Computed values

Crystal	Space group	System	Functional	Remark	Result
amorphous In-Ga-Zn oxide (In:Ga:Zn = 2:1:2)	-	Zn atom (bonded to 4 O; 2.28 Å from the defect) at interstitial H (charge -1; as a hydroxyl; nearest metals Zn at 2.3 Å, Ga at 2.5 Å, Ga at 2.5 Å, Zn at 2.6 Å and Zn at 2.8 Å)	LAK on r2SCAN geometries	such values missed their lab check; a learned potential made the glass; metals trap two of the electrons, and in HSE06 such forms are almost never as stable as charge +1	⁶⁷Zn quadrupolar coupling constant C_Q 21.1 MHz
amorphous mixed oxide of indium, gallium and zinc in the atomic proportions 4:2:3	-	O atom (bonded to 1 In and 2 Zn; to 2 In and 2 Zn without the defect; 2.80 Å from the defect) at an O vacancy holding one H (charge -1; as H on metal; the missing O was bonded to 1 In, 1 Ga and 1 Zn; nearest metals Zn at 1.8 Å, In at 1.8 Å, In at 2.8 Å, In at 2.9 Å and Ga at 3.1 Å)	HSE06 on r2SCAN geometries	such values missed their lab check; a learned potential made the glass; metals trap two of the electrons, and in HSE06 such forms are almost never as stable as charge +1	¹⁷O quadrupolar coupling constant C_Q -2.52 MHz
alpha-quartz SiO2	P3_221, trigonal	nitrogen substitutional on oxygen (NO), charge +1, spin 1, about C1 symmetry, nucleus: Si with 3 O at 1.58 to 1.59 Å and 1 N at 1.81 Å, 1.81 Å from the atom with the most spin	HSE	HSE06, which gave the structure, may spread the hole too far; the isotropic part lacks core polarization	A_iso(²⁹Si) 21.5 MHz; A_dip(²⁹Si) (A∥ = A_iso + 2A_dip) -0.44 MHz
CH3O adlayer/β-Mo2N(001) (Mo/N-terminated)	-	cell cross-section 1.08 nm^2	optB88-vdW//rev-vdW-DF2	not checked against measurements	ΔE_f per adsorbate at θ = 9.3 nm⁻² (ref. CH4(g), H2O(g), H2(g)) -0.06 eV; ΔE_f per adsorbate at θ = 11.1 nm⁻² (ref. CH4(g), H2O(g), H2(g)) 0.24 eV
Ge(001)-(2×1):H	-	reaction PH3(g) + H* → PH2* + H2(g) (exchange with a surface group; the two bonds swap partners) at a surface Ge atom, periodic surface cell, 2.56 nm²	r2SCAN+rVV10	-	d(P–Ge) at the TS (bond formed) 2.74 Å; R(H-H) in the transition-state geometry, new bond 0.99 Å; TS bond length of the P–H bond that is cleaved 1.67 Å; TS bond length of the Ge–H bond that is cleaved 1.87 Å; lower limit of the transition-state imaginary frequency 1180 1/cm
Ba5Sn3	I4/mcm	r2SCAN structure	r2SCAN+SOC + Boltzmann transport with a constant mean free path	the same calculation in r2SCAN missed its lab check; its Fermi surface is small, so slight doping could change this greatly; so anisotropic that a polycrystal's value can lie far from the mean	weak-field ordinary Hall coefficient at 295 K with the magnetic field along the a axis -123 ×10⁻¹⁰ m³/C; low-field ordinary Hall coefficient R_H at 295 K for B ∥ c 175 ×10⁻¹⁰ m³/C; 295 K ordinary Hall coeff. (low field, avg. over directions, − for electrons, + for holes) -23.9 ×10⁻¹⁰ m³/C
gaseous Ir(iPr-amd)(C2H4)2	-	iPr-amd: N,N'-diisopropylacetamidinato	PBE0-D3(BJ)	-	r_min(Ir–N), centre to ligand 2.077 Å; longest Ir-N bond length, centre to ligand 2.090 Å; r_min(Ir–C), centre to ligand 2.090 Å; longest Ir-C bond length, centre to ligand 2.109 Å; q_IAO of the central Ir 0.71 e; Bader charge of the central Ir atom 0.74 e
amorphous InGaZnO4 (cooled at 3 K/ps)	-	Zn atom (bonded to 4 O; 2.51 Å from the defect) at interstitial H (charge -1; as a hydroxyl; nearest metals Ga at 2.4 Å, Zn at 2.5 Å, Zn at 2.6 Å, In at 2.7 Å and In at 2.8 Å)	LAK on r2SCAN geometries	such values missed their lab check; a learned potential made the glass; metals trap two of the electrons, and in HSE06 such forms are almost never as stable as charge +1; includes a lasting rearrangement of the glass	⁶⁷Zn quadrupolar coupling constant C_Q 18.9 MHz
reaction IrCp(CO)* → Ir(CO)* + (Cp)* on Si-terminated IrSi(011) (axes b < a < c)	-	-	RPBE//rev-vdW-DF2	-	activation energy from the adsorbed reactant 0.20 eV
pristine C54 TiSi2(001)	-	C atom (bonded to H, 2 C and Co; one of 5 alike) of intact adsorbed CoCp(CO)2, at a coverage of 0.64/nm²	RPBE ΔSCF on r2SCAN+rVV10 geometries	not checked against measurements; the thin slab distorts; the surface is metastable, as it has a lower form; at best metastable, as a reacted form is lower; a bond of the surface opens	core-level C 1s binding-energy shift (relative to C bonded to H, 2 C and Co in gaseous CoCp(CO)2, after adding the adsorbate-free surface's work function) -2.40 eV
Si(110) with a single hydrogen atom chemisorbed on each first-layer silicon atom	-	etch step (*Si)(*SiH)2Si(OH) + H2O(g) + H2O(g) → (*Si)(*SiH)Si(OH)2 + *SiH2 + H2O(g) (H2O breaking the Si-Si chain bond, with a second H2O as the proton's relay), supercell cross-section 1.25 nm²	r2SCAN+rVV10	its k-points omit Γ, so the gap may be too wide	highest occupied level of the slab relative to the vacuum level before reaction -5.38 eV; slab conduction band minimum (CBM) including surface states, relative to vacuum, before reaction -3.31 eV; vacuum-aligned highest occupied level of the product slab, free of gaseous products -5.19 eV
gas-phase dissociative electron attachment e⁻ + CF2=CFCH=CH2 → CH2CHCCF2 + F⁻	-	parent molecule: 1,1,2-trifluoro-1,3-butadiene	CCSD(T)//ωB97X-D3(BJ)	not checked against measurements	thermochemical threshold at 0 K 1.52 eV
amorphous Si3N4 with 4.3 NH2 and 4.3 NH per nm²	-	reaction N-H* + BCl3 → N-BCl2* + HCl, 1.16 nm² cell, gas at 10 Pa	transition-state theory on rev-vdW-DF2//r2SCAN+rVV10	this method missed its lab check on sticking probabilities; its edge-sharing tetrahedra may be unusually reactive; one patch of a glass that a learned potential made; the adsorbed by-product has given its proton to another atom; the slab has a lower form	log10(k_−1/s⁻¹) for the reverse step at 250 °C 11.0
gaseous V(OH)2	-	name: dihydroxovanadium	ωB97X-D3(BJ)	-	Hirshfeld charge of the vanadium atom 0.43 e; net charge of each hydroxo group from Hirshfeld population analysis -0.22 e; Hirshfeld spin population on the V atom 2.99; Hirshfeld spin population on each OH ligand 0.01
wurtzite AlN alloyed with Y at 16.7% of cation sites, where Y-containing and Y-free basal cation planes alternate	-	Al40Y8N48 cell at its equilibrium lattice parameters	r2SCAN+rVV10	-	effective coordination number of aluminum 4.0; mean bond length around Al 1.911 Å; effective coordination number of yttrium 4.0; mean bond length around Y 2.183 Å; effective coordination number of nitrogen 3.7; mean bond length around N 1.927 Å
electron-impact ion-pair formation from gas-phase PCl4 giving PCl3⁺ and Cl⁻	-	-	r2SCAN-D4//ωB97X-D3(BJ)	not checked against measurements	thermochemical threshold at 0 K 7.17 eV
hydroxylated (-111) surface of monoclinic HfO2 with 2.3 terminal and 2.3 bridging OH groups per nm²	-	surface Hf atom (bonded to 6 O, and to N of the adsorbate; 1.5 Å below the adsorbate-free surface's top heavy atom) beside intact adsorbed SiH(NMe2)3, at a coverage of 0.76/nm²	r2SCAN on r2SCAN+rVV10 geometries	-	Bader atomic charge q(Hf) in the electronic ground state 2.66 e; net Bader charge of the core-ionized hafnium atom, core-hole charge included 2.78 e
polar orthorhombic ZrO2	-	bismuth substitutional on zirconium (BiZr)	HSE	this method missed its lab check	max. stable charge state q 1 e; lower limit of the stable charge states -1 e
gas-phase reaction SeH(NMe2) → Se + HNMe2	-	-	transition-state theory on PBE0-D3(BJ)	not checked against measurements; the products need a change of spin	log10(k∞/s⁻¹) at 200 °C -1.9; log10(k∞/s⁻¹) at 300 °C 0.7; log10(k∞/s⁻¹) at 400 °C 2.6
gaseous Co(MeCp)H	-	name: hydrido(methylcyclopentadienyl)cobalt	ωB97X-D3(BJ)	-	Hirshfeld charge of the cobalt atom 0.25 e; Hirshfeld charge q(MeCp) -0.07 e; Hirshfeld net atomic charge of the lone H substituent at the central Co -0.18 e; Hirshfeld spin population on the Co atom 2.71; Hirshfeld spin population on the MeCp ligand 0.26; Hirshfeld atomic spin population of the lone hydrogen atom on the central cobalt 0.02
single Na atom on freestanding 1H-phase MoS2 monolayer with both S atoms removed from each of two neighbouring columns	-	at its adsorption site	r2SCAN+rVV10	-	Bader charge of Na 0.89 e; atomic moment of sodium by Hirshfeld analysis 0.00 μB; net magnetic moment (spin) 1 μB; distance of closest approach between Na and Mo atoms 3.24 Å
hexagonal Co	P6_3/mmc, hexagonal	cleavage through a sheet of Ru on Co sites in the (0001) plane, Ru coverage 4.78 atoms nm⁻² or 1 per 4 primitive 1×1 cells, no net cell charge, cleavage through a 1.98 Å interlayer gap	r2SCAN+rVV10 on rescaled PBEsol geometries	not checked against measurements	change in the work of rigid separation from the pure host value, per ruthenium atom -0.10 eV; maximum traction under rigid separation (estimated at the PBEsol peak-traction opening) 35.9 GPa; relative change in cohesive strength vs. the pure crystal (estimated at the separation where the PBEsol traction peaks) -2.5 %
rutile TiO2	P42/mnm	Sn on Ti's site	HSE	-	d_min(Sn–O), q = +2 1.94 Å; tin displacement from the lattice site in the +2 charge state 0.28 Å; d_min(Sn–O), q = +1 2.00 Å; tin displacement from the lattice site in the +1 charge state 0.08 Å; d_min(Sn–O), q = 0 2.04 Å; tin displacement from the lattice site in the 0 charge state 0.00 Å
cubic RuAl	Pm-3m, cubic	nickel diffusing by the vacancy mechanism, replacing aluminum, with an aluminum-site vacancy as its partner	RPBE on r2SCAN geometries	the same calculation in r2SCAN missed its lab check; a lower, disordered structure isn't counted; an upper bound; the vacancy wasn't relaxed in its final electronic state	Q at fixed vacancy concentration 2.87 eV